Simulation summary

We ran r2SCAN+rVV10 on C₁₁H₁₁N₃S₂ (space group P-1, #2) and found that its elastic constant C44 is 8.9 GPa, its elastic constant C55 is 10.6 GPa, its elastic constant C66 is 7.0 GPa, its elastic constant C14 is 3.3 GPa, its elastic constant C15 is 4.0 GPa and its elastic constant C16 is 2.5 GPa. We ran DFT (r2SCAN) on ZrTiCoIr (space group F-43m) and found that its absorptive part of the interband relative permittivity at 3 eV is 21 and its absorptive part of the interband relative permittivity at 5 eV is 14. When AlPSe₄ (space group P222, #16) is calculated with r2SCAN+rVV10 shifted to the HSE06 gap, the calculated absorption onset energy minus bandgap is 0.23 eV, the direct optical absorption onset E_onset at 10 μm⁻¹ is 3.23 eV, the optical absorption coefficient for vertical transitions at a wavelength of 589 nm is 0.00 per μm and the theoretical maximum power conversion efficiency of a 0.5 μm thick solar cell from direct absorption is 7.7 %. We ran DFT (r2SCAN) on scandium hafnium antimonide (Sc₃Hf₂Sb₃) (space group P6₃/mcm, #193) and found that its Vzz(Sc) is -1.95 ×10²¹ V/m², its η of the EFG at Sc is 0.28, its size of the Sc NMR quadrupolar coupling CQ is 10.4 MHz, its highest pure quadrupole resonance frequency of scandium is 2.20 MHz, its Vzz(Hf) is -5.18 ×10²¹ V/m² and its η of the EFG at Hf is 0.00. When Fr2RuO2F4 (space group C2/m) is calculated with DFT (r2SCAN), the magnetic moment is 0.0 Bohr magnetons per atom. We ran r2SCAN+rVV10 on molybdenum difluoride dioxide (MoO₂F₂) (space group Cmcm, #63) and found that its average net Bader charge per Mo atom is 2.96 e, its average net Bader charge per O atom is -0.88 e and its average net Bader charge per F atom is -0.59 e. We ran DFT (r2SCAN) on intermetallic TbNiGa₂ (space group Cmcm, #63) and found that its width of the photon-energy range with hyperbolic dispersion is 0.00 eV and its ⟨ε2^inter⟩ (800–2500 nm) is 28. When UI₃Br (space group Cmcm, #63) is calculated with r2SCAN+rVV10 shifted to the HSE06 gap, the index of refraction along a at a wavelength of 589 nm is 2.16, the refractive index nb at 589 nm is 2.21 and the refractive index nc at 589 nm is 2.02. When yttrium nickel ruthenium boride (YNiRuB₂) (space group I-4m2, #119) is calculated with DFT (r2SCAN), the absorptive part of the interband relative permittivity at 3 eV is 12 and the absorptive part of the interband relative permittivity at 5 eV is 7.0. When Zn5Ga (space group Amm2) is calculated with DFT (r2SCAN), the Zn 3d projected DOS at the Fermi level (states/eV per Zn atom) is 0.007, the Ga 4s projected DOS at the Fermi level (states/eV per Ga atom) is 0.13 and the Ga 4p projected DOS at the Fermi level (states/eV per Ga atom) is 0.28. We ran r2SCAN+rVV10 on C₆H₁₀N₂S₂ (space group C2/c, #15) and found that its B0 is 14 GPa. When yttrium rhenium boride (Y₃ReB₇) (space group Cmcm, #63) is calculated with DFT (r2SCAN), the calculated Eg is 0.0 eV.